DFT results

## lead diselenide in I4/mcm, substitutional C impurity at the Se site, 6.25% C-doped
PBEsol results
remark: doubtful: the moment doesn't fit the electron count, so bands are partly filled on this k-mesh
calculated energy gap between occupied and unoccupied states: 0.000 eV

## AgFeF₄ in Cmcm, substitutional Ru impurity at the Fe site, sublattice concentration 1/6
HSE06 results
remark: not the ground state
calculated energy gap between occupied and unoccupied states: 1.815 eV
total spin moment m_s of the cell: 26 μ_B
highest spin moment of any atom: 4.253 μ_B

## Hf₂Zr₂TiSe₁₀ in P3m1, neutral Zr-site vacancy (site 1 of 2), 45 atoms per supercell
HSE06+D3(BJ) results
calculated energy gap between occupied and unoccupied states: 0.000 eV

## Ga2SSe2 in Cm, neutral S vacancy, 30-atom cell
GW (G0W0@r2SCAN) results
calculated energy gap between occupied and unoccupied states: 0.837 eV

## In₅Al₃PSb₇ in Pm
mBEEF results
calculated energy gap between occupied and unoccupied states: 0.198 eV

## Cd₂Hg₃Se₃Te₂ in Cm
HSE06 results
calculated energy gap between occupied and unoccupied states: 0.157 eV

## zinc telluride in P6₄22, substitutional Rh impurity at the Zn site, sublattice concentration 1/12
PBEsol results
calculated energy gap between occupied and unoccupied states: 0.000 eV

## Cd₅ZnS₅Se in Cm, substitutional As impurity at the S site (site 1 of 5), 10% As-doped
DD-PBE0 results
calculated energy gap between occupied and unoccupied states: 0.000 eV

## K₂TiBr₄I₂ in C2/m, substitutional Nb impurity at the Ti site, sublattice concentration 1/4
SOGGA11-X results
calculated energy gap between occupied and unoccupied states: 3.623 eV
total spin moment m_s of the cell: 1 μ_B
highest spin moment of any atom: 0.795 μ_B

## InGa₂P₃ in P3m1, neutral interstitial H, 36 atoms per supercell
HSE06 results
calculated energy gap between occupied and unoccupied states: 0.000 eV

## α-silver gallium oxide in R-3m, substitutional Br impurity at the O site, 25% Br-doped
PBEsol results
calculated energy gap between occupied and unoccupied states: 0.000 eV

## Sr₂CuF₆ in Cmce, neutral Sr-site vacancy, 36 atoms per supercell
HSE06 results
calculated energy gap between occupied and unoccupied states: 0.474 eV
highest spin moment of any atom: 0.816 μ_B